## Ba2CrNbO6 in Fm-3m, Zn substituting for Cr, 1 in 4
r²SCAN+rVV10 results
remark: not the ground state
calculated largest energy gap near the Fermi level: 1.655 eV
calculated HOMO-LUMO energy gap ΔEHL: 0.000 eV

## MgZnO2(100) in P-4m2, 4.9 Å thick film
rigid-ion Morse (force field) results
surface energy σ: 1.29 J/m²

## Sn3Ge2SiC2 in Pm
HSE results
remark: doubtful: it includes the strain energy of another functional's geometry
formation energy per atom: 0.73 eV/atom

## InAlS2 in I4/mcm
r²SCAN results
electronic density of states near the Fermi level (within about 0.2 eV): 0.036 states/eV per atom

## Nb5Au in P-1
SevenNet-0 (machine-learned potential) results
remark: doubtful: it relaxed to a cell whose proportions differ from the given one's by over 8%
cell volume per atom: 18.3 Å³/atom

## HfZrSe3 in R-3
SG4 results
calculated energy gap: 0.00 eV

## MoCo2Pt, thin (100)-oriented layer, ca. 7 Å thick, outermost cobalt exchanged for iridium
r²SCAN results
electronic density of states near the Fermi level (within about 0.2 eV): 0.750 states/eV per atom
spin polarisation in the vicinity of the Fermi level: -25.53 %
maximum spin magnetic moment on a single atom: 1.838 μ_B

## Mg3ZrCu8 in P3m1, Fe substituting for Cu (site 1 of 4), 1 in 24
r²SCAN results
lattice parameter along the a axis: 4.958 Å
unit-cell parameter c: 8.016 Å
mean dopant-site bond length (CN = 6): 2.476 Å
change in cell volume per atom: 0.352 %